Relaxed structures from a DFT study of OH adsorbed on hydroxylated MgO(111), with 13.1 bridging OH per nm²

They can include metastable forms and reference structures, such as a clean host or a free molecule. Learned potentials proposed many of the starting structures, and made any amorphous part.

A slab (H25Mg36O49, net moment 1 μB), relaxed in r2SCAN+rVV10 with the first 36 atoms held:
110
Lattice="10.2758 0 0 -5.1379 8.8991 0 0 0 26" pbc="T T F"
H 0.854 1.482 5
H 5.992 1.482 5
H 3.423 2.966 5
H 8.561 2.966 5
H 0.854 4.449 5
H 5.992 4.449 5
H -1.714 5.932 5
H 3.423 5.932 5
H 0.854 7.415 5
H 5.992 7.415 5
H -1.714 8.898 5
H 3.424 8.898 5
O 0.855 1.48 5.954
O 5.993 1.48 5.954
O 3.424 2.963 5.954
O 8.562 2.963 5.954
O 0.855 4.446 5.954
O 5.993 4.446 5.954
O -1.714 5.929 5.954
O 3.424 5.929 5.954
O 0.855 7.412 5.954
O 5.993 7.412 5.954
O -1.714 8.896 5.954
O 3.424 8.896 5.954
Mg 2.567 1.48 7.016
Mg 7.705 1.48 7.016
Mg -0.002 2.963 7.016
Mg 5.136 2.963 7.016
Mg 2.567 4.446 7.016
Mg 7.705 4.446 7.016
Mg -0.002 5.93 7.016
Mg 5.136 5.93 7.016
Mg -2.57 7.413 7.016
Mg 2.567 7.413 7.016
Mg -0.002 8.896 7.016
Mg 5.136 8.896 7.016
O 4.28 1.48 8.234
O 9.417 1.481 8.236
O 1.709 2.963 8.236
O 6.848 2.963 8.235
O -0.859 4.446 8.233
O 4.279 4.447 8.235
O 1.712 5.93 8.234
O 6.849 5.929 8.235
O -0.858 7.413 8.234
O 4.28 7.413 8.235
O -3.427 8.896 8.234
O 1.711 8.897 8.235
Mg 0.857 1.477 9.444
Mg 5.991 1.477 9.447
Mg 3.425 2.963 9.446
Mg 8.56 2.962 9.441
Mg 0.854 4.449 9.445
Mg 5.989 4.451 9.445
Mg -1.714 5.932 9.447
Mg 3.424 5.932 9.448
Mg 0.854 7.414 9.449
Mg 3.421 8.894 9.448
Mg 5.994 7.413 9.451
Mg -1.714 8.894 9.451
O 0 -0.001 10.657
O 2.567 1.481 10.656
O 7.702 1.479 10.665
O -0.011 2.968 10.665
O 5.135 2.966 10.656
O 2.565 4.447 10.66
O 7.709 4.441 10.657
O 0.001 5.925 10.651
O 5.136 5.931 10.66
O -2.569 7.411 10.66
O 2.566 7.415 10.66
O -0.001 8.896 10.662
Mg 6.842 2.983 11.848
Mg 1.716 0 11.892
Mg -0.844 1.479 11.862
Mg 4.285 1.484 11.878
Mg 1.716 2.958 11.867
Mg -0.869 4.446 11.867
Mg 4.28 4.455 11.891
Mg -3.423 5.937 11.893
Mg 1.706 5.939 11.872
Mg -0.861 7.406 11.887
Mg 4.28 7.418 11.881
Mg 1.707 8.893 11.894
O 3.437 0.007 12.94
O 8.562 0.021 12.946
O 0.857 1.49 12.932
O 3.421 2.969 12.937
O 0.85 4.446 12.943
O 5.995 4.448 12.932
O -1.714 5.923 12.933
O 3.412 5.938 12.941
O 0.853 7.414 12.942
O 5.986 7.421 12.941
O 6.021 1.504 12.951
O 8.555 2.936 13.032
H 8.124 2.367 13.674
H 5.848 1.435 13.888
H 0.798 1.57 13.882
H 3.403 2.943 13.891
H 1.008 4.399 13.89
H 6.081 4.438 13.882
H -1.552 5.767 13.865
H 3.428 5.917 13.894
H 0.807 7.311 13.89
H -4.231 7.389 13.893
H -1.744 8.836 13.891
H 3.474 8.789 13.89
H -0.945 3.759 14.368
O -0.482 4.32 15.05

A slab (H25Mg36O49, net moment 1 μB), relaxed in r2SCAN+rVV10 with the first 36 atoms held:
110
Lattice="10.2758 0 0 -5.1379 8.8991 0 0 0 26" pbc="T T F"
H 0.854 1.482 5
H 5.992 1.482 5
H 3.423 2.966 5
H 8.561 2.966 5
H 0.854 4.449 5
H 5.992 4.449 5
H -1.714 5.932 5
H 3.423 5.932 5
H 0.854 7.415 5
H 5.992 7.415 5
H -1.714 8.898 5
H 3.424 8.898 5
O 0.855 1.48 5.954
O 5.993 1.48 5.954
O 3.424 2.963 5.954
O 8.562 2.963 5.954
O 0.855 4.446 5.954
O 5.993 4.446 5.954
O -1.714 5.929 5.954
O 3.424 5.929 5.954
O 0.855 7.412 5.954
O 5.993 7.412 5.954
O -1.714 8.896 5.954
O 3.424 8.896 5.954
Mg 2.567 1.48 7.016
Mg 7.705 1.48 7.016
Mg -0.002 2.963 7.016
Mg 5.136 2.963 7.016
Mg 2.567 4.446 7.016
Mg 7.705 4.446 7.016
Mg -0.002 5.93 7.016
Mg 5.136 5.93 7.016
Mg -2.57 7.413 7.016
Mg 2.567 7.413 7.016
Mg -0.002 8.896 7.016
Mg 5.136 8.896 7.016
O 4.28 1.48 8.234
O 9.418 1.481 8.235
O 1.711 2.963 8.234
O 6.849 2.964 8.235
O -0.858 4.447 8.236
O 4.28 4.447 8.235
O 1.709 5.93 8.236
O 6.849 5.929 8.235
O -0.858 7.412 8.233
O 4.279 7.413 8.234
O -3.427 8.895 8.235
O 1.712 8.896 8.233
Mg 5.992 1.481 9.449
Mg 8.56 2.961 9.448
Mg 0.857 4.444 9.444
Mg 5.991 4.443 9.447
Mg -1.716 5.928 9.441
Mg 3.425 5.93 9.446
Mg 0.854 7.416 9.445
Mg 5.99 7.418 9.446
Mg -1.714 8.898 9.448
Mg 3.425 8.898 9.448
Mg 0.856 1.48 9.451
Mg 3.424 2.962 9.451
O 2.569 1.478 10.66
O 7.705 1.482 10.66
O 0.001 2.966 10.657
O 5.137 2.963 10.662
O 2.568 4.447 10.656
O 7.703 4.446 10.665
O -0.011 5.935 10.665
O 5.135 5.933 10.656
O -2.566 7.407 10.658
O 2.566 7.414 10.659
O 0.001 8.891 10.652
O 5.136 8.897 10.66
Mg -3.434 5.949 11.85
Mg 1.715 0.005 11.893
Mg 6.844 0.005 11.872
Mg -0.858 1.485 11.88
Mg 4.277 1.474 11.887
Mg 1.716 2.967 11.892
Mg 6.845 2.96 11.894
Mg -0.843 4.446 11.86
Mg 4.286 4.45 11.878
Mg 1.716 5.925 11.867
Mg -0.868 7.412 11.868
Mg 4.28 7.421 11.891
O 8.55 0.006 12.941
O 0.848 1.489 12.941
O 5.991 1.481 12.943
O -1.714 2.99 12.946
O 3.437 2.973 12.94
O 0.857 4.457 12.932
O 3.422 5.935 12.938
O -4.281 7.415 12.932
O 0.85 7.412 12.943
O -1.714 8.889 12.934
O 6.02 4.47 12.951
O -1.722 5.902 13.033
H -2.143 5.319 13.669
H 5.945 1.377 13.89
H 0.906 1.459 13.893
H 3.394 2.905 13.891
H 8.613 2.855 13.89
H 5.849 4.402 13.888
H 0.798 4.54 13.881
H 3.403 5.909 13.891
H -4.193 7.403 13.882
H 1.01 7.368 13.89
H -1.557 8.735 13.867
H 3.431 8.884 13.894
H -0.955 6.724 14.366
O -0.495 7.28 15.055

A slab (H25Mg36O49, net moment 1 μB), relaxed in r2SCAN+rVV10 with the first 36 atoms held:
110
Lattice="10.2758 0 0 -5.1379 8.8991 0 0 0 26" pbc="T T F"
H 0.854 1.482 5
H 5.992 1.482 5
H 3.423 2.966 5
H 8.561 2.966 5
H 0.854 4.449 5
H 5.992 4.449 5
H -1.714 5.932 5
H 3.423 5.932 5
H 0.854 7.415 5
H 5.992 7.415 5
H -1.714 8.898 5
H 3.424 8.898 5
O 0.855 1.48 5.954
O 5.993 1.48 5.954
O 3.424 2.963 5.954
O 8.562 2.963 5.954
O 0.855 4.446 5.954
O 5.993 4.446 5.954
O -1.714 5.929 5.954
O 3.424 5.929 5.954
O 0.855 7.412 5.954
O 5.993 7.412 5.954
O -1.714 8.896 5.954
O 3.424 8.896 5.954
Mg 2.567 1.48 7.016
Mg 7.705 1.48 7.016
Mg -0.002 2.963 7.016
Mg 5.136 2.963 7.016
Mg 2.567 4.446 7.016
Mg 7.705 4.446 7.016
Mg -0.002 5.93 7.016
Mg 5.136 5.93 7.016
Mg -2.57 7.413 7.016
Mg 2.567 7.413 7.016
Mg -0.002 8.896 7.016
Mg 5.136 8.896 7.016
O 4.28 1.481 8.233
O 9.418 1.481 8.235
O 1.71 2.963 8.235
O 6.849 2.964 8.235
O -0.858 4.446 8.235
O 4.279 4.447 8.234
O 1.709 5.929 8.236
O 6.849 5.929 8.234
O -0.857 7.41 8.236
O 4.28 7.413 8.233
O -3.427 8.896 8.233
O 1.711 8.897 8.233
Mg 0.852 1.475 9.443
Mg 3.429 2.964 9.444
Mg 8.559 2.962 9.449
Mg 0.855 4.449 9.444
Mg 5.991 4.445 9.447
Mg -1.714 5.927 9.448
Mg 3.425 5.931 9.448
Mg 0.856 7.416 9.449
Mg 5.991 7.415 9.445
Mg -1.714 8.897 9.445
Mg 5.994 1.481 9.451
Mg 3.421 8.897 9.451
O 5.134 0 10.65
O 2.567 1.479 10.653
O 7.706 1.484 10.662
O 0 2.966 10.659
O 5.136 2.966 10.663
O 2.57 4.445 10.662
O 7.706 4.447 10.659
O -0.003 5.914 10.675
O 5.135 5.931 10.656
O -2.57 7.412 10.654
O 2.566 7.415 10.654
O 5.136 8.898 10.659
Mg 1.706 2.958 11.833
Mg 1.711 0.001 11.886
Mg 6.843 0 11.891
Mg 4.275 1.485 11.878
Mg 9.413 1.478 11.889
Mg 6.852 2.965 11.893
Mg -0.851 4.433 11.883
Mg 4.284 4.45 11.89
Mg 1.716 5.945 11.879
Mg 6.842 5.934 11.856
Mg -0.856 7.425 11.872
Mg 4.28 7.417 11.882
O 3.421 0.006 12.938
O 0.857 1.501 12.929
O 5.978 1.494 12.942
O -1.709 2.97 12.943
O 3.389 2.984 12.949
O 6.003 4.46 12.94
O -1.706 5.93 12.946
O 3.425 5.932 12.939
O -4.274 7.411 12.936
O 0.855 7.425 12.927
O 3.425 8.898 12.94
O 0.866 4.475 13.023
H 1.394 4.137 13.748
H 6.017 1.412 13.892
H 0.86 1.468 13.883
H 3.52 2.834 13.883
H -1.652 3.03 13.894
H 5.994 4.448 13.894
H -1.917 5.869 13.881
H 3.395 5.989 13.891
H 0.691 7.291 13.862
H 5.991 7.407 13.89
H -1.66 8.786 13.884
H 3.375 8.879 13.892
H 0.035 5.378 14.326
O -0.397 5.918 15.038
